Simulation summary

Within r2SCAN+rVV10, the 180° DW on (010) in o-HfO2 (Pca21) (with the tetragonal pattern kept and the polar layers in register) (remark: not checked against measurements) is found to have a wall energy of 420.1 mJ/m², a barrier for the whole wall to move one step (with oxygen crossing the cation plane) of 578.5 mJ/m², a change in polarization across the wall (with oxygen crossing the cation plane) of 136.1 μC/cm² and an expansion across the wall of 9 pm. The (V_O + V_O) complex in InGaZnO4 [P2/m, #10] (Ga and Zn ordered in rows, charge 0, on the O site with 2 Ga at 1.88 to 2.15 Å and 2 Zn at 1.97 Å, atom: O with 2 Ga at 1.92 to 1.95 Å and 2 Zn at 2.03 to 2.25 Å, 2.6 Å from the defect) was studied in PBEsol ΔSCF on r2SCAN geometries (remark: such values missed their lab check), where its core-level O 1s binding-energy shift (relative to the same site in the perfect crystal) equals -0.13 eV and its core-level O 1s binding-energy shift (relative to the mean over O's sites in the perfect crystal) equals 0.13 eV. The reaction HfCl4 → HfCl4* (between the inhibitors) at a full inhibitor layer of butyl(dimethylamino)dimethylsilane (bound by SiMe2(nBu)(NMe2) → SiC8H20N* + ½ H2; 2.0 per nm²), less one molecule per cell, on clean tungsten (110) surface (1.48 nm² cell) was studied in optB88-vdW//r2SCAN+rVV10 (remark: not checked against measurements), where its reaction energy (from the separated reactants to the adsorbed products) equals -2.54 eV. Al0.75Sc0.25N (wurtzite), Hf content 18.8% of cation sites, compensating cation vacancies 6.25% of cation sites (stress-free, one quasi-random Al24Sc12Hf9N48 cell) was studied in HSE06, where its static permittivity perpendicular to c (at fixed strain) equals 10.19 and its static permittivity along c (at fixed strain) equals 29.99. Within r2SCAN on r2SCAN+rVV10 geometries, reacted acetic acid (inserted into a surface Si-Si bond) on Si(100)-(2×1), with one H on each dimer atom (coverage 0.85 per nm²) (remark: other products may be lower) is found to have a shift of the vacuum level by the adsorbate (relative to the adsorbate-free surface) of -0.42 eV. Au adatom on free-standing O-doped 1H-TaS2 monolayer (one upper-face S replaced by O) (where it lands from above) was studied in rev-vdW-DF2 (remark: the same calculation in r2SCAN+rVV10 missed its lab check), where its height above the sheet's mid-plane equals 2.99 Å. A Zn_i center in ordered Ga0.125Al0.875N [Cm, #8] (an ordered alloy) was studied in HSE06 (remark: a charge may not be stable; a lower state may be missing; the host's gap may be too narrow; this method missed its lab check), where its transition level above valence band (0/-2) equals 5.09 eV and its transition level below conduction band (0/-2) equals 0.14 eV. Within rev-vdW-DF2, a single N-for-Al substitution 2.1 Å under the mixed Al–Ni termination of NiAl(110) (N relaxes off the site) (remark: metastable, as the impurity lies lower away from the site) is found to have a height of N above the clean surface's top atoms of -0.93 Å, a displacement of N from the lattice site of 1.61 Å, a distance from N to the nearest Ni of 1.86 Å, a distance from N to the nearest Al of 1.88 Å, a Bader charge of N of -1.39 e and a largest displacement of a host atom of 0.55 Å.